Within PET-MAD-S 1.6 (machine-learned potential), InAl2N3 [P-3m1] (at 3 GPa) is found to have a mean κ_lat (T = 300 K) of 12.57 W/(m K), a lattice thermal conductivity perpendicular to the c axis at room temperature of 12.85 W/(m K), a c-axis lattice thermal conductivity at room temperature of 12.02 W/(m K) and a directionally averaged lattice thermal conductivity at room temperature without isotope scattering of 12.59 W/(m K). Ca2HfTaN4 [P2/m] was studied in MACE-MPA-0 (machine-learned potential) (remark: without LO-TO splitting), where its top zone-centre optical mode equals 584 cm-1. Au3In4 [Cmmm] was studied in HSE06 hybrid DFT (remark: doubtful: it includes the strain energy of another functional's geometry), where its heat of formation equals -0.2 eV atom⁻¹. Ti2NbGe3 [P-6m2] was studied in MS0 (remark: doubtful: it includes the strain energy of another functional's geometry), where its heat of formation equals -0.4 eV atom⁻¹.